Computed values

Calculations on the (210) surface of LaZn11 in I41/amd with the study of adsorption in HSE06+D4 (starting from r²SCAN's structures) yield a HSE06-D4 adsorption energy of COOH of -1.66 eV, a HSE06-D4 relative adsorption energy ΔΔE_ads(COOH − HCOO) of 1.06 eV and a HSE06-D4 adsorption energy of HCOO of -2.72 eV.